DFT results

When FeP₂O₇ (space group P2₁/c) is calculated with r2SCAN+U, the Fe local moment is 4.09 Bohr magnetons.